Simulation summary

amorphous Si3N4 with 4.3 NH2/nm² and 4.3 NH/nm², band of the antisymmetric N-H stretch of NH2 bonded to Si (the lower in wavenumber of 2 such; one mode per cell) at the reacting site before the step N-H* + Hf(NMe2)4 → N-Hf(NMe2)3* + HNMe2, lateral cell size 1.2 nm² by r2SCAN+rVV10 (remark: such values missed their lab check in r2SCAN+rVV10; one small patch, and a learned potential made the glass) => harmonic vibrational wavenumber ν̃ 3566 cm⁻¹, anharmonic wavenumber ν̃_anh (Morse approximation) 3409 cm⁻¹, harmonic frequency of the deuterated isotopologue (D replacing H) 2626 cm⁻¹